Calculated properties

PBEsol run on α-quartz SiO2(10-10) with 7.6 vicinal silanols per nm², band of the Si-O stretch of OH bonded to Si (the higher in wavenumber of 2 such; 3 modes per cell) at the reacting site before the step O-H* + HfCl4 → O-HfCl3* + HCl, 1.3 nm² cell finished: average length of the stretching bonds = 1.626 angstrom
rev-vdW-DF2 run on β-Si3N4(0001) surface terminated with 6.0 NH2 and 6.0 NH per nm², band of the N-H stretch of hydrogen-bonded NH2 bonded to Hf and Si (one mode per cell) at the reacting site after the step N-H* + HfBr4 → N-HfBr3* + HBr, A_cell = 1.5 nm² (remark: the product may have lower forms) finished: average length of the stretching bonds = 1.044 angstrom
rev-vdW-DF2 run on amorphous InGaZnO4 with 6.9 OH per nm², band of the antisymmetric C-H stretch of CH2 bonded to C and N (2 modes per cell) at the reacting site before the step O-SiH2(NEt2)* + H2O → O-SiH2(OH)* + HNEt2 (earlier: SiH2(NEt2)2 binds at O-H and loses NEt2 as HNEt2), 1.2 nm² cell (remark: one small patch, and a learned potential made the glass) finished: average length of the stretching bonds = 1.105 angstrom
rev-vdW-DF2 run on ruthenium(0001) carrying a quarter monolayer of oxygen in hcp hollows, (2×2), band of the C-H stretch of CH3 bonded to C (the higher in wavenumber of 2 such; one mode per cell) at the reacting site after the step ZnEt2 → ZnEt* + Et*, A_cell = 1.0 nm² (remark: the product may have lower forms) finished: average length of the stretching bonds = 1.106 angstrom
PBEsol run on clean monoclinic HfO2(-111) surface, band of the Mo-O stretch of O bonded to Mo (one mode per cell) at the reacting site after the step MoF6 → MoF5* + F*, A_cell = 1.3 nm² (remark: other bonds also changed, which the equation doesn't show; the product may have lower forms) finished: average length of the stretching bonds = 1.660 angstrom
r2SCAN+rVV10 run on clean (110) surface of molybdenum, band of the antisymmetric Mo-O stretch of O bonded to C and three Mo (one mode per cell) at the reacting site before the step OMe* → O* + CH3* (earlier: OMe is adsorbed alone), A_cell = 1.1 nm² finished: average length of the stretching bonds = 2.211 angstrom, Cartesian spring constant between the bonded atoms along the internuclear axis = 4.2 eV/Å², contrib. of named motion to band = 70 %
PBEsol run on bare (0001) surface of α-Al2O3, band of the Al-F stretch of F bonded to Al (one mode per cell) at the reacting site after the step MoF6 → MoF5* + F*, A_cell = 1.4 nm² (remark: the product may have lower forms) finished: average length of the stretching bonds = 1.673 angstrom
PBEsol run on Si(110) covered with hydrogen except at the reacting site, band of the Si-H stretch of SiH bonded to three Si (3 modes per cell) beside the reacting site before the step SiHCl3(g) → SiCl3* + H* (at two bonded surface atoms (bare Si and bare Si)), A_cell = 1.3 nm² finished: average length of the stretching bonds = 1.510 angstrom
rev-vdW-DF2 run on clean (0001) surface of cobalt, band of the symmetric Co-N stretch of NH bonded to C and two Co (mixed with the motion of the slab's own bonds; one mode per cell) at the reacting site after the step aniline → NHPh* + H* (aniline dissociates at a bond to H), A_cell = 0.8 nm² (remark: the product may have lower forms) finished: average length of the stretching bonds = 2.119 angstrom
PBEsol run on clean (111) surface of iridium, band of the C-C stretch of CH bonded to two C and Ru (mixed with the C-C stretch of CH2 bonded to two C; bend of CH bonded to two C and Ru; the higher in wavenumber of 2 such; 2 modes per cell) at the reacting site after the step Ru(EtCp)2 → C14H17Ru* + H* (Ru(EtCp)2 dissociates at a C-H bond of an ethyl's CH3), A_cell = 1.0 nm² (remark: the product may have lower forms) finished: average length of the stretching bonds = 1.432 angstrom
PBEsol run on Ge(100)-(2×1), with one H on each dimer atom, band of the antisymmetric Hf-N stretch of N bonded to two C and Hf (mixed with the rock of CH3 bonded to N; symmetric N-C stretch of CH3 bonded to N; 2 modes per cell) at the reacting site after the step Ge-H* + Hf(NMe2)4 → Ge-Hf(NMe2)3* + HNMe2, 1.3 nm² cell (remark: the product may have lower forms) finished: average length of the stretching bonds = 2.002 angstrom
PBEsol run on hydroxylated monoclinic ZrO2(001), with 7.5 bridging OH per nm², band of the O-H stretch of OH bonded to two Zr (one mode per cell) at the reacting site after the step O-H* + HfCl4 → O-HfCl3* + HCl, 1.1 nm² cell (remark: the product may have lower forms) finished: average length of the stretching bonds = 0.971 angstrom